r²SCAN+D3(BJ) gives TiGaB (space group P-6m2) (remark: doubtful: the cell and its end members may not have kept one structure) an energy of mixing ΔE_mix (reference states: TiB2 and TiGa2, both in space group P6/mmm) of 390.1 meV atom⁻¹.